Relaxed structures from a DFT study of a Si dangling bond (backed by two Si and one Ge, a model of the Pb1 centre) near the interface of SiO2 on Si0.75Ge0.25(001) strained to Si

They can include metastable forms and reference structures, such as a clean host or a free molecule. Learned potentials proposed many of the starting structures, and made any amorphous part.

A reaction's end (Ge20H6O69Si113), relaxed in r2SCAN:
208
Lattice="10.8886 0 0 0 10.8886 0 0.5327 0.1803 30.2467" pbc="T T T"
O 8.334 2.708 0.247
O 2.826 8.19 0.161
Si 4.413 4.108 0.634
Si 1.67 7.092 0.603
Si 3.94 9.314 0.648
Si 1.299 1.262 0.71
Si 7.256 1.564 0.762
Si 9.456 3.771 0.836
Si 7.465 7.371 0.759
Si 9.153 9.099 0.751
Si 2.829 5.409 1.849
Si 5.595 8.197 1.943
Si 2.837 0.033 1.987
Si 8.338 5.52 1.967
Si 0.108 8.198 1.968
Si 5.692 2.766 2.054
Si 8.3 10.847 2.093
Si 0.061 2.596 2.172
Si 4.23 1.4 3.332
Si 1.517 4.061 3.315
Si 4.22 6.77 3.261
Si 7.014 4.147 3.395
Si 9.716 6.801 3.378
Si 1.48 9.546 3.351
Si 6.867 9.545 3.408
Si 9.626 1.272 3.516
Si 2.891 2.758 4.714
Ge 5.552 5.444 4.744
Si 2.888 8.167 4.655
Si 8.314 8.184 4.711
Si 8.329 2.753 4.776
Ge 0.161 5.406 4.757
Ge 0.137 10.819 4.843
Ge 5.528 10.907 4.791
Ge 1.557 6.828 6.129
Ge 6.963 6.836 6.146
Si 4.174 9.496 6.14
Ge 1.534 1.393 6.153
Ge 6.953 1.406 6.175
Si 4.21 4.076 6.157
Si 9.683 4.055 6.175
Si 9.627 9.474 6.192
Si 5.571 2.754 7.546
Si 2.892 5.446 7.543
Si 8.327 5.425 7.516
Si 0.137 8.151 7.528
Si 5.564 8.192 7.53
Si 2.864 10.87 7.528
Si 8.317 10.887 7.548
Si 0.146 2.728 7.561
Si 4.206 1.378 8.865
Si 9.66 1.372 8.924
Si 1.537 4.072 8.897
Si 6.976 4.079 8.895
Si 4.228 6.828 8.915
Si 9.676 6.787 8.875
Si 1.5 9.511 8.886
Si 6.943 9.534 8.892
Si 8.325 8.16 10.213
Si 2.913 2.741 10.266
Si 8.318 2.747 10.3
Ge 5.606 5.436 10.287
Ge 11.028 5.41 10.275
Si 2.869 8.199 10.279
Ge 5.547 10.908 10.261
Ge 11.028 10.864 10.295
Si 9.627 9.473 11.635
Ge 1.571 1.376 11.679
Ge 6.897 1.414 11.706
Si 4.252 4.069 11.691
Si 9.681 4.069 11.705
Ge 1.535 6.798 11.689
Ge 7.008 6.831 11.692
Si 4.194 9.567 11.679
Si 11.072 2.721 13.038
Si 10.969 8.132 13.023
Si 5.576 8.224 12.99
Si 8.245 10.817 12.963
Si 2.943 5.425 13.063
Si 8.368 5.445 13.1
Si 2.913 10.92 13.137
Si 5.555 2.788 13.181
Si 9.616 1.298 14.21
Si 1.486 9.456 14.322
Si 1.581 4.06 14.404
Si 4.296 6.874 14.375
Si 6.902 9.522 14.407
Si 7.027 4.121 14.502
Si 9.693 6.81 14.505
Si 4.21 1.426 14.609
Si 10.905 10.759 15.534
Si 8.503 2.718 15.696
Si 2.847 8.157 15.711
Ge 11.104 5.379 15.808
Ge 5.782 5.698 15.843
Si 8.241 8.181 15.799
Ge 5.655 10.915 15.914
Si 2.99 2.968 15.999
O 0.902 0.953 16.394
Si 9.442 9.713 17.012
Si 7.395 1.22 17.104
Si 4.22 4.581 17.111
Si 1.831 6.559 17.107
Si 4.006 9.625 17.092
Si 9.873 3.89 17.209
Si 0.592 2.26 17.306
O 2.156 2.698 17.473
Ge 6.933 7.149 17.518
O 8.573 0.131 17.656
O 3.059 5.614 17.663
H 3.068 10.581 17.752
H 9.916 0.875 18.39
O 6.876 2.022 18.433
O 5.048 3.969 18.38
O 1.125 7.203 18.432
O 10.041 8.982 18.362
Si 5.361 8.574 18.63
O 10.787 1.261 18.72
Si 6.362 3.396 19.121
Si 10.66 7.694 19.146
O 7.567 4.474 19.235
O 9.6 6.47 19.244
Si 8.032 6.029 19.403
O 5.972 9.857 19.495
O 4.762 7.551 19.778
Si 10.827 1.329 20.405
O 5.89 3.044 20.612
O 11.082 8.212 20.624
O 0.743 2.669 20.685
O 9.278 1.314 20.865
O 0.652 10.863 20.917
O 4.602 0.782 21.024
O 7.74 6.363 20.987
Si 5.626 10.421 20.979
O 3.288 3.031 21.185
Si 4.565 7.682 21.382
Si 4.715 2.343 21.452
O 1.586 5.023 21.554
Si 10.916 9.499 21.572
O 6.998 10.957 21.632
Si 1.798 3.409 21.679
O 3.029 7.316 21.727
O 4.946 9.204 21.811
O 9.327 9.76 21.792
Si 8.552 0.285 21.916
O 5.498 6.664 22.211
Si 7.005 6.117 22.413
Si 2.289 6.121 22.52
O 6.976 4.553 22.864
O 5.173 2.539 22.995
O 0.752 9.25 22.983
O 1.44 2.831 23.143
O 3.397 5.273 23.339
O 8.742 0.904 23.38
O 1.256 6.745 23.585
O 7.684 6.968 23.615
Si 6.174 3.512 23.824
H 1.86 3.199 23.929
Si 0.626 8.127 24.142
O 9.975 7.847 24.463
O 7.17 2.568 24.677
Si 8.037 1.207 24.796
O 5.299 4.387 24.869
Si 3.866 5.123 24.869
Si 8.57 7.251 24.938
O 7.11 10.814 25.19
O 2.708 4.181 25.512
O 1.361 8.649 25.463
O 3.98 6.57 25.567
O 8.78 5.851 25.743
O 9.244 1.444 25.841
O 7.915 8.371 25.916
O 5.391 8.82 25.964
H 2.823 10.615 26.087
Si 6.832 9.55 26.178
O 0.726 2.68 26.383
Si 2.116 9.458 26.645
Si 4.485 7.657 26.66
Si 2.004 3.566 26.831
Si 10.128 2.256 26.916
O 9.356 3.65 27.241
Si 8.97 5.23 27.23
O 3.193 8.407 27.288
O 3.094 2.634 27.573
O 5.276 4.155 27.641
O 1.04 9.984 27.735
O 6.893 10.168 27.678
O 1.594 4.801 27.779
O 5.34 6.833 27.772
O 5.35 1.451 27.966
O 7.574 5.407 28.014
O 10.164 6.067 27.964
O 10.346 1.231 28.157
Si 4.55 2.828 28.247
Si 5.997 5.454 28.321
Si 6.135 0.247 28.733
Si 0.576 5.545 28.79
Si 11.017 10.782 28.807
O 9.912 9.761 29.418
O 1.399 6.734 29.51
H 7.716 7.319 29.57
O 5.083 10.223 29.557
O 7.214 0.959 29.694
O 4.412 3.126 29.834
O 10.93 4.454 29.846
O 5.773 5.36 29.929
H 2.354 2.391 29.973
O 0.998 0.317 30.097

A reaction's end (Ge20H6O69Si113), relaxed in HSE06:
208
Lattice="10.8886 0 0 0 10.8886 0 0.5327 0.1803 30.2467" pbc="T T T"
O 2.834 8.184 0.186
O 8.333 2.709 0.276
Si 4.421 4.118 0.641
Si 1.679 7.087 0.622
Si 1.303 1.254 0.722
Si 3.946 9.308 0.669
Si 7.258 1.562 0.778
Si 7.477 7.372 0.789
Si 9.164 9.102 0.769
Si 9.455 3.77 0.859
Si 2.842 5.412 1.867
Si 2.833 0.023 2.002
Si 8.341 5.517 1.992
Si 0.114 8.193 1.982
Si 5.602 8.195 1.963
Si 5.69 2.764 2.061
Si 8.304 10.846 2.107
Si 0.068 2.591 2.181
Si 4.227 1.398 3.337
Si 1.524 4.058 3.321
Si 4.226 6.772 3.277
Si 7.012 4.143 3.406
Si 9.719 6.801 3.391
Si 1.483 9.539 3.366
Si 6.872 9.545 3.42
Si 9.629 1.273 3.526
Si 2.895 2.757 4.72
Si 2.893 8.166 4.666
Si 8.318 8.185 4.719
Si 8.331 2.753 4.782
Ge 0.166 5.402 4.762
Ge 5.554 5.442 4.755
Ge 5.528 10.908 4.796
Ge 0.138 10.817 4.851
Ge 1.56 6.826 6.136
Si 4.176 9.496 6.146
Ge 1.536 1.393 6.158
Ge 6.954 1.406 6.18
Si 4.21 4.074 6.164
Si 9.685 4.054 6.179
Ge 6.966 6.836 6.153
Si 9.628 9.473 6.199
Si 5.572 2.755 7.549
Si 2.894 5.444 7.548
Si 8.33 5.424 7.519
Si 0.138 8.15 7.53
Si 5.565 8.193 7.533
Si 2.866 10.869 7.531
Si 0.146 2.728 7.564
Si 8.318 10.887 7.551
Si 4.207 1.379 8.863
Si 9.659 1.374 8.922
Si 1.537 4.071 8.897
Si 6.977 4.079 8.893
Si 4.227 6.83 8.914
Si 9.676 6.787 8.874
Si 1.501 9.51 8.883
Si 6.943 9.534 8.892
Si 8.326 8.161 10.208
Si 2.914 2.741 10.262
Si 8.317 2.748 10.297
Ge 5.606 5.436 10.282
Ge 11.029 5.412 10.272
Si 2.868 8.2 10.276
Ge 5.548 10.909 10.259
Ge 11.027 10.863 10.29
Si 9.625 9.473 11.629
Ge 1.571 1.375 11.672
Ge 6.895 1.417 11.705
Si 4.25 4.068 11.684
Si 9.678 4.071 11.698
Ge 1.534 6.8 11.687
Ge 7.007 6.833 11.686
Si 4.19 9.569 11.672
Si 11.067 2.721 13.025
Si 10.966 8.137 13.018
Si 5.57 8.226 12.978
Si 8.244 10.815 12.955
Si 2.944 5.424 13.055
Si 8.366 5.445 13.091
Si 2.911 10.92 13.13
Si 5.55 2.791 13.174
Si 9.616 1.298 14.197
Si 1.485 9.46 14.315
Si 1.574 4.06 14.386
Si 4.293 6.876 14.363
Si 6.895 9.521 14.392
Si 7.023 4.123 14.489
Si 9.686 6.813 14.492
Si 4.205 1.428 14.598
Si 10.898 10.761 15.523
Si 8.5 2.719 15.675
Si 2.845 8.156 15.698
Ge 11.097 5.376 15.786
Ge 5.782 5.704 15.829
Si 8.229 8.181 15.784
Ge 5.65 10.914 15.899
Si 2.977 2.97 15.979
O 0.883 0.948 16.398
Si 9.429 9.716 16.992
Si 7.392 1.223 17.082
Si 4.21 4.583 17.088
Si 1.823 6.557 17.086
Si 4.006 9.621 17.08
Si 9.855 3.901 17.194
Si 0.58 2.269 17.284
O 2.143 2.701 17.446
Ge 6.931 7.146 17.512
O 8.568 0.136 17.631
O 3.051 5.615 17.638
H 3.068 10.573 17.74
O 5.042 3.968 18.349
O 10.026 8.972 18.331
H 9.911 0.895 18.389
O 6.868 2.03 18.404
O 1.11 7.203 18.404
Si 5.357 8.573 18.625
O 10.767 1.293 18.721
Si 6.349 3.397 19.098
Si 10.652 7.696 19.123
O 7.553 4.472 19.222
O 9.596 6.471 19.237
Si 8.032 6.02 19.397
O 5.959 9.856 19.488
O 4.762 7.553 19.774
Si 10.816 1.339 20.405
O 5.863 3.043 20.582
O 11.077 8.228 20.592
O 0.729 2.674 20.702
O 9.272 1.317 20.873
O 0.643 10.871 20.901
O 4.6 0.778 21.018
O 7.749 6.343 20.984
Si 5.621 10.418 20.971
O 3.273 3.015 21.2
Si 4.707 2.338 21.441
Si 4.571 7.682 21.377
O 1.586 5.017 21.579
Si 10.911 9.505 21.55
O 6.997 10.943 21.618
Si 1.789 3.404 21.695
O 3.041 7.301 21.721
O 4.936 9.206 21.803
O 9.325 9.76 21.775
Si 8.545 0.278 21.91
O 5.519 6.681 22.206
Si 7.016 6.117 22.412
Si 2.297 6.121 22.528
O 6.965 4.557 22.868
O 5.183 2.534 22.975
O 0.744 9.25 22.96
O 1.429 2.824 23.156
O 8.727 0.883 23.379
O 3.401 5.279 23.351
O 1.268 6.763 23.585
O 7.709 6.957 23.612
Si 6.169 3.505 23.817
H 1.833 3.197 23.944
Si 0.631 8.142 24.132
O 9.988 7.851 24.47
O 7.17 2.563 24.662
Si 8.038 1.208 24.794
O 5.284 4.356 24.869
Si 3.868 5.119 24.877
Si 8.582 7.256 24.939
O 7.114 10.824 25.214
O 1.368 8.685 25.441
O 2.697 4.2 25.527
O 4.01 6.562 25.569
O 9.254 1.465 25.82
O 8.793 5.867 25.757
O 7.919 8.383 25.904
O 5.401 8.818 25.982
H 2.836 10.625 26.113
Si 6.837 9.554 26.19
O 0.736 2.681 26.398
Si 2.12 9.461 26.644
Si 4.494 7.651 26.666
Si 2.01 3.57 26.845
Si 10.133 2.258 26.911
O 9.364 3.653 27.238
Si 8.981 5.233 27.236
O 3.189 8.394 27.272
O 3.112 2.646 27.573
O 5.307 4.146 27.654
O 1.041 9.972 27.737
O 6.89 10.168 27.692
O 1.596 4.787 27.808
O 5.341 6.824 27.779
O 5.349 1.449 28
O 7.587 5.416 28.02
O 10.177 6.06 27.976
O 10.338 1.213 28.136
Si 4.561 2.834 28.26
Si 6.011 5.453 28.329
Si 6.139 0.243 28.755
Si 0.581 5.538 28.812
Si 11.019 10.778 28.804
O 9.926 9.76 29.438
O 1.409 6.719 29.535
H 7.731 7.311 29.603
O 5.097 10.218 29.586
O 7.217 0.955 29.713
O 4.405 3.15 29.839
O 10.922 4.462 29.871
O 5.787 5.361 29.936
H 2.391 2.385 30.006
O 1.002 0.337 30.081
